Formula  Functional  Remark  Result
Ni83B17 glass  r²SCAN  a learned potential made the glass  harmonic phonon specific heat at 100 K 0.228 J/g·K; harmonic phonon specific heat at 150 K 0.320 J/g·K; harmonic phonon specific heat at 200 K 0.375 J/g·K; harmonic phonon specific heat at 250 K 0.409 J/g·K; harmonic phonon specific heat at 300 K 0.431 J/g·K; harmonic phonon specific heat at 400 K 0.456 J/g·K
Si0.9Y0.1O0.818N0.755 glass  r2SCAN+rVV10  a learned potential made the glass; this method failed its lab check; its conductivities tend to be low  thermal conductivity (Allen-Feldman, 100 K) 0.416 W/mK; thermal conductivity (Allen-Feldman, 150 K) 0.635 W/mK; thermal conductivity (Allen-Feldman, 200 K) 0.801 W/mK; thermal conductivity (Allen-Feldman, 250 K) 0.925 W/mK; thermal conductivity (Allen-Feldman, 400 K) 1.15 W/mK; thermal conductivity (Allen-Feldman, 500 K) 1.23 W/mK
41.8Al2O3–58.2SiO2 glass (mol%)  r²SCAN  a learned potential made the glass  static k value 6.331
78.8SiO2–16.4B2O3–4.8Al2O3 glass (mol%)  r2SCAN+rVV10  a learned potential made the glass; the cells have voids  clamped-ion relative permittivity 2.12; ε_static 3.77
Ni81Zr19 glass  r²SCAN  a learned potential made the glass  harmonic phonon specific heat at 100 K 0.229 J/g·K; harmonic phonon specific heat at 150 K 0.297 J/g·K; harmonic phonon specific heat at 200 K 0.330 J/g·K; harmonic phonon specific heat at 250 K 0.348 J/g·K; harmonic phonon specific heat at 300 K 0.358 J/g·K; harmonic phonon specific heat at 400 K 0.369 J/g·K
26.7La2O3–51.9HfO2–21.5Ta2O5 glass (mol%)  r²SCAN  a learned potential made the glass  static k value 19.978
Si0.69Mg0.31O1.127N0.376 glass  r2SCAN+rVV10  a learned potential made the glass  harmonic phonon specific heat at 500 K 0.998 J/g·K; harmonic phonon specific heat at 600 K 1.06 J/g·K
85.1ZnO–14.9In2O3 glass (mol%)  r2SCAN+rVV10  a learned potential made the glass  clamped-ion relative permittivity 4.49; ε_static 14.5